We ran RPBE on a Pb-for-Bi substitution in BiMgLi2 (P4/mmm) (on 1 of 8 sublattice sites) (remark: doubtful) and found that its density of states within about 0.4 eV of the Fermi level is 0.289 states/eV per atom.

When a neutral Si-on-Ge antisite defect in Si4Ge3C (P-43m) (supercell of 32 atoms) is calculated with DFT (PBE), the density of states within about 0.4 eV of the Fermi level is 0.093 states/eV per atom.

When GaVO3 (R-3) is calculated with AM05 (remark: doubtful), the density of states within about 0.4 eV of the Fermi level is 0.426 states/eV per atom and the spin polarisation near the Fermi level is 93.26 %.

When Ba2TiMoO6 (P4/mmm) is calculated with DFT (PBEsol), the density of states within about 0.4 eV of the Fermi level is 0.249 states/eV per atom.

When a neutral N vacancy (site 1 of 4) in HfZr2TiN4 (Pmm2) (32-atom cell) is calculated with r2SCAN meta-GGA, the density of states within about 0.4 eV of the Fermi level is 0.375 states/eV per atom.

We ran DFT (PBEsol) on a neutral missing Cu atom in Cu2Mg3As2Te (P4/mmm) (supercell of 32 atoms) and found that its density of states within about 0.4 eV of the Fermi level is 0.319 states/eV per atom.

When Si substituting for N (site 1 of 2) in Ga3N2As (P3m1) (1 in 8) is calculated with DFT (PBEsol), the density of states within about 0.4 eV of the Fermi level is 0.106 states/eV per atom.

We ran DFT (PBE) on an O-for-N substitution in MoTaN2 (P63/mmc) (6.25% O substitution) (remark: doubtful: the cells may differ in a second way, such as a distortion that only some of them made, so their differences needn't come from the stated change) and found that its density of states within about 0.4 eV of the Fermi level is 0.268 states/eV per atom.